crystal; space group; case; method; remark; E_f [eV atom⁻¹]
monoclinic AlKSeS; C2, no. 5; -; DFT-r2SCAN; -; -1.41
SrAu2Zn2; I4/mmm; -; r2SCAN+SOC; -; -0.57
rhombohedral Al4Cu; R-3m, no. 166; -; DFT-HSE06; doubtful: it includes the strain energy of another functional's geometry; -0.04
CsCo2P2; I4/mmm; -; SevenNet-0 (machine-learned potential); -; -0.63
orthorhombic VWO4; Pmn21, no. 31; -; r2SCAN+rVV10; doubtful: it includes the strain energy of another functional's geometry; -2.44
trigonal NiPd4Co5; P3m1, no. 156; -; DFT-r2SCAN; -; 0.06
orthorhombic Al5Zn2Ba; Immm, no. 71; -; r2SCAN+SOC; doubtful: it includes the strain energy of another functional's geometry; -0.18
rhombohedral ZnAg2Sr; R3m, no. 160; -; SevenNet-l3i5 (machine-learned potential); -; -0.22
Sc4PdCu2Ga; R-3m; -; GAM; doubtful: it includes the strain energy of another functional's geometry; -0.39
monoclinic BiSr8Sb2AsBr4; Pm, no. 6; -; MACE-MPA-0 (machine-learned potential); -; -1.52
monoclinic CoBa2N2; C2/m, no. 12; -; DFT-r2SCAN; -; -0.53
tetragonal NbHfTiC3; I4mm, no. 107; -; DFT-r2SCAN; -; -0.97
hexagonal InPdTi; P-62m, no. 189; -; DFT-PBEsol; -; -0.48
tetragonal La2MgSiO6; I4/m, no. 87; -; rMS-RPBEl; -; -3.03
monoclinic Zr4Se2Te3S3; Cm, no. 8; -; rVV10; -; -1.27
monoclinic Sn4AgAuNiCo; Cm, no. 8; -; MACE-MPA-0 (machine-learned potential); -; -0.12
Mn2FeCo; R3m; -; MACE-MPA-0 (machine-learned potential); -; 0.04
orthorhombic Al3GdLa2F18; Immm, no. 71; -; DFT-PBEsol; -; -3.81
monoclinic In2Sc3YN6; C2, no. 5; -; PET-OMat-S (machine-learned potential); -; -1.16
Mg2HgZnSe4; I-42m; -; DFT-HSE06; -; -1.00
hexagonal GeS; P63mc, no. 186; two-dimensional crystal, 1 layer; DFT-HSE06; doubtful: it includes the strain energy of another functional's geometry; -0.18
monoclinic NbHf8C6; C2/m, no. 12; -; DFT-PBEsol; -; -0.81
La2YLuO6; P21/c; -; DFT-HSE06; -; -3.61
monoclinic Zn2CdMgTe4; Pm, no. 6; -; DFT-PBEsol; -; -0.48